Calculated properties

Formula; Space group; Case; Method; Work function Φ [eV]
(100)-oriented MoAs2 surface; C2/m; 15.8 Å slab; r2SCAN; 4.58